Calculated properties

Task: estimate the DFT (r2SCAN) result for heavily tin-doped BAs (F-43m, 2.3×10²¹ dopant atoms/cm³ on 6.25% of the boron sites) (periodic array of neutral dopants, at the undoped r2SCAN lattice, site symmetry -43m) (remark: not checked against measurements).
Answer: average Sn nearest-neighbor distance 2.437 angstrom, magnitude of the Sn off-centring from the lattice site 0.00 angstrom and ⟨dNN⟩ of the replaced atom in the pure host 2.072 angstrom